Computed values

| compound | symmetry | theory | E_form [eV per atom] |
|---|---|---|---|
| monoclinic Ge4S5Se2Te | Cm | GGA-PBE | -0.2 |